First-principles data

| Formula | Case | Functional | Remark | Result |
|---|---|---|---|---|
| Ni at a Σ = 5 (001) twist boundary in bcc Mo | substituting for Mo 1.3 Å from the boundary plane, one solute atom per 0.99 nm² | r²SCAN | this method missed its lab check | energy of the segregated solute minus that of the solute on a substitutional site in bulk Mo -0.74 eV |
| Be at the coincidence boundary between Mo (001) and TiN (001) | one solute atom per 0.79 nm², matched at 8:9 surface cells, rotated by 45°, TiN strained by -0.7% and -0.7% | r²SCAN | not checked against measurements; an idealized interface, with no sites tried inside the TiN | segregation energy at the most stable site, relative to a substitutional site in bulk Mo (negative = favorable segregation) -2.11 eV |
| Nb at the CSL interface of Mo(110) with two graphene layers | one solute atom per 1.12 nm², matched at 16:22 surface cells, rotated by 6.2°, graphene strained by -0.1% and -2.6% | rev-vdW-DF2 | not checked against measurements; an idealized interface, with no sites tried inside the graphene | segregation energy at the most stable site, relative to a substitutional site in bulk Mo (negative = favorable segregation) -0.51 eV |
| Cr impurity at the Mo(110)/bcc-Ta(110) coincidence-site-lattice interface | one solute atom per 0.63 nm², matched at 9:8 surface cells, rotated by 19.5°, Ta strained by 1.1% and 1.1% | r²SCAN | not checked against measurements; an idealized interface, with no sites tried inside the Ta; an atom of the conductor has entered the other material | segregation energy at the most stable site, relative to a substitutional site in bulk Mo (negative = favorable segregation) -0.26 eV |
| Al impurity at the coincidence interface of (110)-oriented Mo and (0001)-oriented Ti | one solute atom per 1.05 nm², matched at 15:14 surface cells, rotated by 0.4°, Ti strained by 1.4% and -0.6% | r²SCAN | not checked against measurements; an idealized interface, with no sites tried inside the Ti; the partner has distorted; a lower, rearranged form isn't counted; may depend strongly on the coverage | segregation energy at the most stable site, relative to a substitutional site in bulk Mo (negative = favorable segregation) -0.55 eV |